In the lab, Hf1 O2 (phase not stated) shows an electron affinity of 2.7 eV. With RPBE, we obtain for the Hf1 O2 (100) surface (P4_2/nmc, No. 137) (9.0 Å thick film) an EA of 1.81 eV.
Calculations on a (001)-cut slab of F1 Rb1 (≈11-Å-thick layer) with PBE+D3 yield an EA of 0.76 eV.